Simulation summary

Formula & Case & Method & Remark & Silicon segregation energy ΔE$_{seg}$ (zero at the film center, negative = more stable) [eV per Si] \\
\hline
a free-standing (001) film of 6 cation layers cut from antipolar orthorhombic (Pbca) ZrO2 & indexed on a 10.1 × 5.3 × 5.1 Å cell, bare, doped with 1 Si for Zr per 53 Å² cell, dopants in the outermost cation layer & r²SCAN+rVV10 & this method missed its lab check & -2.386 \\
free-standing rutile (P42/mnm) TiO$_{2}$(110) slab with 6 cation layers & 2×1 lateral cell (38 Å²), no adsorbates, 1 substitutional Si at Ti sites, dopants in the subsurface cation layer & r²SCAN on r²SCAN+rVV10 geometries & the same calculation in r2SCAN+rVV10 missed its lab check & -0.064 \\